Pb₃O₄ (Pbam), (100) in-plane biaxial strain of +1.5%, no out-of-plane cell relaxation; HSE06; computed Eg^dir 2.529 eV
Ca₄AsSbO (I4mm), (100) in-plane biaxial strain of +1.6%, no out-of-plane cell relaxation; HSE12s; computed Eg^dir 2.009 eV
BeZn₄SeTe₄ (Imm2), biaxially strained by +1.5% in the (100) plane; TASK; computed Eg^dir 2.566 eV
Ca2SnTe3 (P-3m1); LDA; computed Eg^dir 1.194 eV